DFT results

* Mg4Zn4Te3Se5 (P1): MN12-SX computed band-gap energy 2.57 eV
* WPtAu (P4/nmm), (101) surface, 8.1-Å-thick slab: HSE (remark: doubtful: it includes the strain energy of another functional's geometry) surface formation energy 2.01 J m-2
* Y4Zr3O12 (P-1), S substituting for O (site 1 of 6), 1 in 24: r2SCAN+D3(BJ) computed width of the largest electronic gap close to EF 4.089 eV, computed E_LUMO − E_HOMO 4.089 eV
* PtPdSi (Amm2): r²SCAN volume per atom 14.3 Å³ per atom
* InGeS3 (P-31m), sheet, N = 4 layers: DFT-LDA IP 6.25 eV
* Ag2Cu2O3 (Fddd), N substituting for O (next to 4 Cu), 1 in 12: r²SCAN electronic DOS in a window of about ±0.4 eV centered on the Fermi energy 0.207 states/eV per atom, spin polarisation in the vicinity of the Fermi level -32.23 %, net spin magnetization integrated over the cell 3 Bohr magnetons, largest local spin magnetic moment μ_spin 0.560 Bohr magnetons
* Fr2Cs2CuBr3 (Cmmm): MS1 (remark: doubtful) hole effective mass (harmonic mean over directions) 3.314 m0
* Sr2Pd (I4/mcm): GGA-PBEsol bulk modulus K 30 GPa